Calculated properties

Formula  Symmetry  System  Functional  Result
L10 IrNb  -  Ag substitutional on Nb (AgNb), 1 out of 16  PBEsol  density of electronic states g(E) within roughly 0.4 eV on either side of the Fermi level 0.815 states/eV per atom
trigonal Nb10Si6C  P-31m, no. 162  -  PBEsol  density of electronic states g(E) within roughly 0.4 eV on either side of the Fermi level 0.470 states/eV per atom
hexagonal AuMn4C2As  P-6m2, no. 187  Fe substitutional on Mn (FeMn) (site 1 of 2), 1 out of 16  r2SCAN+rVV10  density of electronic states g(E) within roughly 0.4 eV on either side of the Fermi level 0.436 states/eV per atom; spin polarisation near the Fermi level -15.46 %; total spin moment m_s of the cell 39.49 Bohr magnetons; highest spin magnetic moment among all atomic sites 2.805 Bohr magnetons
L10 PtFe  P4/mmm, no. 123  Zn substitutional on Fe (ZnFe), 25% Zn substitution  LDA  density of electronic states g(E) within roughly 0.4 eV on either side of the Fermi level 0.972 states/eV per atom; spin polarisation near the Fermi level -52.78 %; total spin moment m_s of the cell 10 Bohr magnetons; highest spin magnetic moment among all atomic sites 2.947 Bohr magnetons
Pt5NiGe3  Cm  neutral Ge vacancy (next to 2 Ni and 7 Pt), 27-atom cell  r2SCAN+SOC  density of electronic states g(E) within roughly 0.4 eV on either side of the Fermi level 0.517 states/eV per atom
La2PtPdP2  Amm2  -  r²SCAN  density of electronic states g(E) within roughly 0.4 eV on either side of the Fermi level 0.344 states/eV per atom
hexagonal PdMg3  P63cm, no. 185  neutral vacancy on the Pd sublattice (VPd), cell size N_atoms = 24  MS-B86bl  density of electronic states g(E) within roughly 0.4 eV on either side of the Fermi level 0.419 states/eV per atom
rhombohedral Pb2IrNaO6  R3, no. 146  neutral antisite Pb on the Na sublattice (PbNa), cell size N_atoms = 40  LDA  density of electronic states g(E) within roughly 0.4 eV on either side of the Fermi level 0.366 states/eV per atom
monoclinic Sn2Ag4La3Ge2  C2/m, no. 12  -  r²SCAN  density of electronic states g(E) within roughly 0.4 eV on either side of the Fermi level 0.274 states/eV per atom
cubic InAgMg3  Pm-3m, no. 221  neutral vacancy on the Ag sublattice (VAg), cell size N_atoms = 30  PBEsol  density of electronic states g(E) within roughly 0.4 eV on either side of the Fermi level 0.342 states/eV per atom
hexagonal Bi5La3Mg  P63/mcm, no. 193  -  LDA  density of electronic states g(E) within roughly 0.4 eV on either side of the Fermi level 0.573 states/eV per atom
monoclinic Pd3Te4  C2/m, no. 12  -  PBEsol  density of electronic states g(E) within roughly 0.4 eV on either side of the Fermi level 0.498 states/eV per atom